Within r²SCAN+D4, ordered AlSb₀.₅As₀.₅ (space group Cmmm) (1 + 1 superlattice) is found to have an onset of strong absorption (10 per μm) of 2.784 eV, a reflectance at 589 nm of 30.54 %, a refractive index at 589 nm of 3.469, an extinction coefficient at 589 nm of 0.068, a refractive index at 193 nm of 1.171 and an extinction coefficient at 193 nm of 2.613.

Cu4Ge2TeSSe4 (space group Cm) (1 + 1 superlattice) was studied in r²SCAN, where its onset of strong absorption (10 per μm) equals 1.077 eV, its reflectance at 589 nm equals 34.42 %, its refractive index at 589 nm equals 3.144, its extinction coefficient at 589 nm equals 1.416, its refractive index at 193 nm equals 2.172 and its extinction coefficient at 193 nm equals 1.740.

Within SCAN, ordered MgSn₀.₅Ge₀.₅O₃ (space group C2/m) (1 + 1 superlattice) is found to have an onset of strong absorption (10 per μm) of 4.655 eV, a reflectance at 589 nm of 10.54 %, a refractive index at 589 nm of 1.961, an extinction coefficient at 589 nm of 0.000, a refractive index at 193 nm of 2.148 and an extinction coefficient at 193 nm of 0.419.

Al₂Te₃ (space group I4₁md) was studied in PBE0, where its onset of strong absorption (10 per μm) equals 4.082 eV, its reflectance at 589 nm equals 18.19 %, its refractive index at 589 nm equals 2.488, its extinction coefficient at 589 nm equals 0.000, its refractive index at 193 nm equals 2.473 and its extinction coefficient at 193 nm equals 2.413.

Within HSE06, ordered Sc₀.₅In₀.₅N (space group Cmmm) (1 + 1 superlattice) is found to have an onset of strong absorption (10 per μm) of 4.204 eV, a reflectance at 589 nm of 16.13 %, a refractive index at 589 nm of 2.342, an extinction coefficient at 589 nm of 0.000, a refractive index at 193 nm of 2.736 and an extinction coefficient at 193 nm of 1.478.

Within PBEsol, BaHgO2 (space group R-3m) is found to have an onset of strong absorption (10 per μm) of 3.166 eV, a reflectance at 589 nm of 13.82 %, a refractive index at 589 nm of 2.184, an extinction coefficient at 589 nm of 0.000, a refractive index at 193 nm of 1.718 and an extinction coefficient at 193 nm of 1.386.

ZnMgC (space group P4/nmm) (3 + 3 superlattice) was studied in r²SCAN, where its onset of strong absorption (10 per μm) equals 2.329 eV, its reflectance at 589 nm equals 30.55 %, its refractive index at 589 nm equals 3.439, its extinction coefficient at 589 nm equals 0.317, its refractive index at 193 nm equals 1.888 and its extinction coefficient at 193 nm equals 2.386.

ordered Na₀.₅Li₀.₅ScS₂ (space group P3m1) (2 + 2 superlattice) was studied in PBEsol, where its onset of strong absorption (10 per μm) equals 2.427 eV, its reflectance at 589 nm equals 29.27 %, its refractive index at 589 nm equals 3.358, its extinction coefficient at 589 nm equals 0.007, its refractive index at 193 nm equals 1.700 and its extinction coefficient at 193 nm equals 1.714.

ordered La₂Se₁.₅S₁.₅ (space group Pm) (1 + 1 superlattice) was studied in HLE17, where its onset of strong absorption (10 per μm) equals 1.613 eV, its reflectance at 589 nm equals 27.94 %, its refractive index at 589 nm equals 2.865, its extinction coefficient at 589 nm equals 0.982, its refractive index at 193 nm equals 2.256 and its extinction coefficient at 193 nm equals 1.787.

Experiment gives BP (F-43m) a refractive index of 3.32 (at 488 nm, 298 K, Brewster angle). Within LDA, cubic BP is found to have an onset of strong absorption (10 per μm) of 3.522 eV, a reflectance at 589 nm of 28.65 %, a refractive index at 589 nm of 3.303, an extinction coefficient at 589 nm of 0.000, a refractive index at 193 nm of 2.638 and an extinction coefficient at 193 nm of 3.882.

Within N12-SX, ZnMnSr₂O₂SeS (space group P3m1) (2 + 2 superlattice) (remark: doubtful: the result may have an error that comes from the set-up or the analysis) is found to have an onset of strong absorption (10 per μm) of 4.370 eV.

Within HSEsol, YSeS (space group Pmmn) (2 + 2 superlattice) is found to have an onset of strong absorption (10 per μm) of 3.608 eV, a reflectance at 589 nm of 21.82 %, a refractive index at 589 nm of 2.752, an extinction coefficient at 589 nm of 0.040, a refractive index at 193 nm of 2.350 and an extinction coefficient at 193 nm of 1.747.

Al₂SeSBrCl (space group Pm) (1 + 1 superlattice) was studied in HSE06+D3, where its onset of strong absorption (10 per μm) equals 5.424 eV, its reflectance at 589 nm equals 11.21 %, its refractive index at 589 nm equals 2.007, its extinction coefficient at 589 nm equals 0.000, its refractive index at 193 nm equals 2.960 and its extinction coefficient at 193 nm equals 0.799.

Within PBEsol, AuRbC₂ (space group P4/mmm) is found to have an onset of strong absorption (10 per μm) of 2.191 eV, a refractive index at 193 nm of 1.490 and an extinction coefficient at 193 nm of 0.427.

Within r²SCAN, GeSeS (space group P-4m2) (2 + 2 superlattice) is found to have an onset of strong absorption (10 per μm) of 3.258 eV, a reflectance at 589 nm of 24.05 %, a refractive index at 589 nm of 2.910, an extinction coefficient at 589 nm of 0.191, a refractive index at 193 nm of 2.244 and an extinction coefficient at 193 nm of 1.828.

As measured, AlSb (F-43m) has a refractive index of 3.445 (at 1100 nm, 300 K, transmission and reflectance). Within r²SCAN+D4, AlSb (space group P4₂/mnm) is found to have an onset of strong absorption (10 per μm) of 2.478 eV, a reflectance at 589 nm of 34.47 %, a refractive index at 589 nm of 3.841, an extinction coefficient at 589 nm of 0.102, a refractive index at 193 nm of 0.790 and an extinction coefficient at 193 nm of 2.419.